Calculated properties

Q: What does r2SCAN meta-GGA give for a Zn atom (bonded to 4 O; to 5 O without the defect; 2.61 Å from the defect) at an O vacancy holding one H (charge -1; as H on metal; the missing O was bonded to 2 Ga and 1 Zn; nearest metals Ga at 2.0 Å, Ga at 2.2 Å, In at 2.6 Å, Zn at 2.6 Å and Ga at 3.3 Å) in a-InGaZnO4 at a low density of 5.24 g/cm³ (remark: such values missed their lab check; a learned potential made the glass; it may ionize in a larger cell; metals trap two of the electrons, and in HSE06 such forms are almost never as stable as charge +1)?
A: The C_Q(⁶⁷Zn) is 19.4 MHz and the asymmetry ηQ of the quadrupole coupling tensor is 0.21.

Q: What does LAK on r²SCAN geometries give for a Zn atom (bonded to 4 O at 1.93 to 2.21 Å) in amorphous Ga-Zn oxide (Ga:Zn = 1:1) (defect-free, quenched sample 1) (remark: such values missed their lab check; a learned potential made the glass; the sign means little, as η is near 1)?
A: The C_Q(⁶⁷Zn) is 29.7 MHz.

Task: estimate the r²SCAN with semicore states result for a Zn atom (bonded to 4 O at 1.92 to 2.06 Å) (the lower in coupling of 2 such) in amorphous phase of In-Ga-Zn-O with 1:3:2 cation stoichiometry (defect-free, melt-quenched sample 3) (remark: such values missed their lab check; a learned potential made the glass).
Answer: C_Q(⁶⁷Zn) 11.2 MHz

Q: What does LAK on r²SCAN geometries give for a Zn atom (bonded to 4 O; 3.52 Å from the defect) at interstitial H (charge -1; as H on metal; nearest metals Zn at 1.6 Å, Zn at 1.9 Å, Zn at 2.6 Å, Ga at 2.8 Å and Zn at 3.2 Å) in amorphous phase of In-Ga-Zn-O with 1:1:2 cation stoichiometry (remark: such values missed their lab check; a learned potential made the glass; usually not the lowest form at this charge)?
A: The C_Q(⁶⁷Zn) is 26.9 MHz.

Q: What does r2SCAN meta-GGA give for a Zn atom (neighbours O at 1.93, 1.95, 2.18 and 2.19 Å; H at 1.90 Å; nearest metal In at 2.76 Å; 1.9 Å from the defect) at an O vacancy holding two H (charge +2; as one H on metal and a hydroxyl; the missing O was bonded to 3 In and 1 Zn; nearest metals Zn at 1.9 Å, In at 2.1 Å, In at 2.2 Å, In at 2.4 Å and In at 3.6 Å) in amorphous In-Ga-Zn oxide (In:Ga:Zn = 4:1:1) (remark: such values missed their lab check; a learned potential made the glass)?
A: The C_Q(⁶⁷Zn) is 29.1 MHz and the asymmetry ηQ of the quadrupole coupling tensor is 0.69.

Q: What does LAK on r²SCAN geometries give for a Zn atom (bonded to 4 O at 1.97 to 2.03 Å) in amorphous phase of In-Ga-Zn-O with 1:3:6 cation stoichiometry (defect-free, melt-quenched sample 3) (remark: such values missed their lab check; a learned potential made the glass)?
A: The C_Q(⁶⁷Zn) is 17.1 MHz.

Q: What does LAK on r²SCAN geometries give for a Zn atom (bonded to 4 O; 3.94 Å from the defect) at interstitial H (charge -1; as a hydroxyl; nearest metals Ga at 2.3 Å, In at 2.7 Å, In at 2.7 Å, Zn at 3.1 Å and In at 3.2 Å) in amorphous phase of In-Ga-Zn-O with 3:1:2 cation stoichiometry (remark: such values missed their lab check; a learned potential made the glass; metals trap two of the electrons, and in HSE06 such forms are almost never as stable as charge +1; includes a lasting rearrangement of the glass; the sign means little, as η is near 1)?
A: The C_Q(⁶⁷Zn) is 20.9 MHz.

Task: estimate the HSE06 on r²SCAN geometries result for a Zn atom (neighbours O at 1.94, 1.95, 1.97 and 2.00 Å; nearest metal Zn at 2.85 Å; 3.74 Å from the defect) at interstitial H (charge +1; as a hydroxyl; nearest metals Zn at 2.5 Å, Zn at 2.6 Å, In at 2.7 Å, In at 3.0 Å and Zn at 3.3 Å) in amorphous phase of In-Ga-Zn-O with 5:1:6 cation stoichiometry (remark: such values missed their lab check; a learned potential made the glass).
Answer: C_Q(⁶⁷Zn) 16.8 MHz and asymmetry ηQ of the quadrupole coupling tensor 0.39